Computed values

RbCuF4 (P4/mbm, #127) by DFT (r2SCAN) → F p character of the valence band edge 68 %